When monoclinic tantalum indium fluoride (TaIn2F8) (C2/m, #12) is calculated with mBEEF (remark: doubtful: it includes the strain energy of another functional's geometry), the ΔH_f is -2.77 eV atom⁻¹.
When cubic hafnium rhodium phosphide (HfRhP) (F-43m, #216) is calculated with DFT (r2SCAN), the ΔH_f is -1.11 eV atom⁻¹.
We ran BEEF-vdW on rhombohedral La-Co-Sn compound La2CoSn (R3m, #160) and found that its ΔH_f is -0.27 eV atom⁻¹.
When Pd4SiGe3 (Pmm2) is calculated with DFT-LDA, the ΔH_f is 0.44 eV atom⁻¹.